DFT-PBEsol predicts that monoclinic As1 Au1 K1 Rb1 (No. 11) ((010) biaxial strain, ε = -1.5%) has a lowest ω_opt(Γ) (< 0 if imaginary) of 41.88 cm⁻¹.
MACE-MPA-0 (machine-learned potential) gives monoclinic H2 O3 P1 Rb1 S1 (No. 8) a bulk modulus K of 23 GPa.
r²SCAN+D4 gives trigonal H2 S1 Se1 Sr1 (No. 156) an alloy formation enthalpy from the P-3m1 parent compounds SrH2S2 and SrH2Se2 of 1.240 meV/atom.
TM predicts that orthorhombic Ge1 Hf3 O8 (No. 71) has a volume of 11.7 A^3/atom.